a free-standing (001) film of 6 cation layers cut from polar orthorhombic (Pca21) HfO2, polar axis c, with 3 H2O taken up on each face per 26 Å² cell, faces named by its polarization as cut; r2SCAN+rVV10 (remark: not checked against measurements; the film left that phase as it relaxed, and what it became depends on the search); mean Bader charge of H2O bound to no cations (at the polarization's positive face) 0.00 e